First-principles data

formula, space group, case, theory, remark, result
Ga4Mn5V (110) surface, "P4/mmm, No. 123", film thickness 4.0 Å, PBEsol, doubtful, mean distance to the closest neighbouring atom 2.504 Å; slab thickness d between the centres of the outermost atoms 2.982 Å; shortest interatomic distance d_min 2.380 Å
FeCuAl, P4/nmm, "(100) surface, 7.3 Å film", r2SCAN, -, mean distance to the closest neighbouring atom 2.452 Å; slab thickness d between the centres of the outermost atoms 5.939 Å; shortest interatomic distance d_min 2.388 Å
PdRh2Ru (11-20) surface, "R-3m, No. 166", film thickness 6.7 Å, r2SCAN, -, mean distance to the closest neighbouring atom 2.571 Å; slab thickness d between the centres of the outermost atoms 5.433 Å; shortest interatomic distance d_min 2.495 Å
ordered In0.8Al0.2P0.4Sb0.6 (010) surface, "Imm2, No. 44", film thickness 4.4 Å, HSE06, -, mean distance to the closest neighbouring atom 2.599 Å; slab thickness d between the centres of the outermost atoms 4.900 Å; shortest interatomic distance d_min 2.421 Å
double perovskite NbLa2LiO6 (010) surface, -, film thickness 8.6 Å, HSE06, -, mean distance to the closest neighbouring atom 2.010 Å; slab thickness d between the centres of the outermost atoms 7.849 Å; shortest interatomic distance d_min 1.845 Å
Rb2Sb2Al2O7, P-3m1, "(10-11) surface, 12.7 Å film", r2SCAN, -, mean distance to the closest neighbouring atom 1.952 Å; slab thickness d between the centres of the outermost atoms 11.64 Å; shortest interatomic distance d_min 1.652 Å
SnCsSb (010) surface, "C2/m, No. 12", film thickness 8.9 Å, r2SCAN, -, mean distance to the closest neighbouring atom 3.195 Å; slab thickness d between the centres of the outermost atoms 7.495 Å; shortest interatomic distance d_min 2.769 Å
Pt4CaGe2 (001) surface, "P4_2/mnm, No. 136", film thickness 7.9 Å, r2SCAN, -, mean distance to the closest neighbouring atom 2.537 Å; slab thickness d between the centres of the outermost atoms 6.346 Å; shortest interatomic distance d_min 2.432 Å
Bi4CuAu5 (110) surface, "I4, No. 79", film thickness 18.2 Å, PBEsol, -, mean distance to the closest neighbouring atom 2.707 Å; slab thickness d between the centres of the outermost atoms 16.68 Å; shortest interatomic distance d_min 2.524 Å
half-Heusler NiTiGe (110) surface, -, film thickness 9.9 Å, r2SCAN, -, mean distance to the closest neighbouring atom 2.375 Å; slab thickness d between the centres of the outermost atoms 7.917 Å; shortest interatomic distance d_min 2.349 Å
SnRuSe (100) surface, "P2_1/c, No. 14", film thickness 11.8 Å, r2SCAN, -, mean distance to the closest neighbouring atom 2.479 Å; slab thickness d between the centres of the outermost atoms 9.463 Å; shortest interatomic distance d_min 2.398 Å
AuTa4, -, "film, in (001) orientation,, thickness ≈ 11 Å, indexed as {110} in the underlying cubic cell, V substituted for the outermost Ta", PBEsol, -, mean distance to the closest neighbouring atom 2.624 Å; thickness d from the bottommost to the topmost atom 8.375 Å; distance from a substituted site to the nearest host atom in the film 2.574 Å
GaCuSrSi2 (100) surface, "I-4m2, No. 119", film thickness 4.3 Å, r2SCAN, -, mean distance to the closest neighbouring atom 2.566 Å; slab thickness d between the centres of the outermost atoms 2.661 Å; shortest interatomic distance d_min 2.366 Å
MgSn4ZnO6, Cm, "sheet, 2 layers", HSE06+D3, -, mean distance to the closest neighbouring atom 2.050 Å; thickness d from the bottommost to the topmost atom 7.219 Å; average spacing between adjacent layers 4.840 Å
ZnSnSeTe, "P6_3mc, No. 186", "2D slab, layer number N = 1", r2SCAN+rVV10, -, mean distance to the closest neighbouring atom 2.640 Å; thickness d from the bottommost to the topmost atom 5.015 Å; a-axis length 4.074 Å
CdLiCsO2 (010) surface, "P-1, No. 2", film thickness 5.6 Å, HSE06, -, mean distance to the closest neighbouring atom 2.169 Å; slab thickness d between the centres of the outermost atoms 3.821 Å; shortest interatomic distance d_min 1.911 Å